{"formula": "alpha-Sn", "sg": "Fd-3m", "xc": "rev-vdW-DF2", "density of states within about 0.4 eV of the Fermi level [states/eV per atom]": 0.114}
{"formula": "(010) Bi5Sb7 surface", "sg": "Cm", "case": "film 6.6 angstroms in thickness", "xc": "r²SCAN+SOC", "remark": "doubtful: it includes the strain energy of another functional's geometry", "surface energy [J/m2]": 0.4}